DFT results

Formula & System & Functional & Remark & Result \\
\hline
hydroxylated wurtzite ZnO(10-10) with 3.0 terminal OH, 3.0 bridging OH and 3.0 H2O per nm² & Hf atom (in C8H25HfN4; bonded to 4 N, and to O of the surface) of reacted Hf(NMe2)4 (turned into C8H25HfN4 (with H from the slab, on O)), at a coverage of 0.75/nm² & PBEsol ΔSCF on r2SCAN+rVV10 geometries & not checked against measurements; other products may be lower; less sure for a transition metal in a compound & Hf 4f7/2 BE shift vs. Hf coordinated by 4 N in a free TDMAH molecule -0.19 eV \\
(001) facet of monoclinic-phase HfO2, fluorinated to 7.6 bridging F per nm² & Hf atom (bonded to 3 N and 5 C, and to O and F of the surface) of intact adsorbed HfCp(NMe2)3, at a coverage of 0.95/nm² & r2SCAN ΔSCF on r2SCAN+rVV10 geometries & not checked against measurements; one of several forms of this termination; the surface is metastable, as it has a lower form; less sure for a transition metal in a compound & Hf 4f7/2 BE shift vs. Hf bound to 3 N and 5 C in CpHf(NMe2)3 vapor 1.61 eV; initial-state part of the Hf 4f7/2 shift (relative to Hf bonded to 3 N and 5 C in gaseous HfCp(NMe2)3) 2.63 eV; final-state (screening) part of the Hf 4f7/2 shift (relative to Hf bonded to 3 N and 5 C in gaseous HfCp(NMe2)3) -1.02 eV \\
O-covered Mo(110) (0.50 ML, threefold sites, 2×1) & Hf atom (in C12H30HfN3; bonded to 3 N, and to 2 O of the surface) of reacted Hf(NEt2)4 (split into C12H30HfN3 (on O) and C4H10N (on Mo)), at a coverage of 0.55/nm² & RPBE ΔSCF on r2SCAN+rVV10 geometries & not checked against measurements; other products may be lower; less sure for a transition metal in a compound & core-level Hf 4f7/2 binding-energy shift (relative to Hf bonded to 4 N in gaseous Hf(NEt2)4, after adding the adsorbate-free surface's work function) 0.63 eV \\
buckled-dimer Si0.5Ge0.5(100)p(2×2) surface without adsorbates & Hf atom (in C9H17HfN2; bonded to 2 N and 5 C, and to Ge of the surface) of reacted HfCp(NMe2)3 (split into C9H17HfN2 (on Ge) and C2H6N (on Si)), at a coverage of 0.82/nm² & HSE06 ΔSCF on r2SCAN+rVV10 geometries & not checked against measurements; one random arrangement of the alloy; other products may be lower; less sure for a transition metal in a compound & Hf 4f7/2 BE shift vs. Hf bound to 3 N and 5 C in CpHf(NMe2)3 vapor -0.02 eV \\
Ru(0001), with a quarter layer of O in hcp hollows (2×2) & Hf atom (bonded to O and 11 C, and to O of the surface) of intact adsorbed Hf(MeCp)2Me(OMe), coverage 0.57 per nm² & r2SCAN ΔSCF on r2SCAN+rVV10 geometries & not checked against measurements; at best metastable, as a reacted form is lower; less sure for a transition metal in a compound & core-level Hf 4f7/2 binding-energy shift (relative to Hf bonded to O and 11 C in gaseous Hf(MeCp)2Me(OMe), after adding the adsorbate-free surface's work function) 0.27 eV; initial-state part of the Hf 4f7/2 shift (relative to Hf bonded to O and 11 C in gaseous Hf(MeCp)2Me(OMe), after adding the adsorbate-free surface's work function) 2.05 eV; final-state (screening) part of the Hf 4f7/2 shift (relative to Hf bonded to O and 11 C in gaseous Hf(MeCp)2Me(OMe), after adding the adsorbate-free surface's work function) -1.78 eV \\
clean (-111)-oriented monoclinic ZrO2 surface & Hf atom (bonded to 4 I, and to 2 O of the surface) of intact adsorbed HfI4, at a coverage of 0.75/nm² & PBEsol ΔSCF on r2SCAN+rVV10 geometries & not checked against measurements; less sure for a transition metal in a compound & Hf 4f7/2 core-level shift with respect to Hf bound to 4 I atoms in gaseous HfI4 -1.64 eV \\
GaN(10-10), with one F on each top Ga and one H on each top N & Hf atom (in Cl4Hf; bonded to 4 Cl, and to 2 F of the surface) of reacted HfCl4 (turned into Cl4FHf (with F from the slab, on F and Ga)), coverage 1.01 per nm² & HSE06 ΔSCF on r2SCAN+rVV10 geometries & not checked against measurements; other products may be lower; less sure for a transition metal in a compound & Hf 4f7/2 core-level shift with respect to Hf bound to 4 Cl atoms in gaseous HfCl4 -1.18 eV \\
hydroxylated α-Al2O3(0001) (15.3 bridging OH/nm²) & Hf atom (in a molecule with no bond to the surface; bonded to 4 O) of intact adsorbed Hf(OtBu)4, at a coverage of 0.73/nm² & PBEsol ΔSCF on r2SCAN+rVV10 geometries & not checked against measurements; less sure for a transition metal in a compound & core-level Hf 4f7/2 binding-energy shift (relative to Hf bonded to 4 O in gaseous Hf(OtBu)4) -0.54 eV \\
α-cristobalite SiO2(101) surface with 4.9 single silanol groups per nm² & Hf atom (in C7H17HfN2O2; bonded to 2 N and 2 O, and to 2 O of the surface) of the adsorbed product of the step O-Hf(NEtMe)3* + HCOOH → O-Hf(NEtMe)2(O2CH)* + HNEtMe (earlier: Hf(NEtMe)4 binds at O-H and loses NEtMe as HNEtMe), at a coverage of 0.61/nm² & PBEsol ΔSCF on r2SCAN+rVV10 geometries & not checked against measurements; the product may have lower forms; less sure for a transition metal in a compound & Hf 4f7/2 binding energy shift relative to Hf bonded to 4 N in gas-phase Hf(NEtMe)4 1.65 eV \\
non-crystalline InGaZnO4 carrying 6.9 OH per nm² of surface & Hf atom (in C12H33HfN4; bonded to 4 N, and to 2 O of the surface) of reacted Hf(NEtMe)4 (turned into C12H33HfN4 (with H from the slab, on Ga and O)), at a coverage of 0.43/nm² & HSE06 ΔSCF on r2SCAN+rVV10 geometries & not checked against measurements; one small patch, and a learned potential made the glass; the surface is metastable, as it has a lower form; other products may be lower; less sure for a transition metal in a compound & Hf 4f7/2 binding energy shift relative to Hf bonded to 4 N in gas-phase Hf(NEtMe)4 0.20 eV \\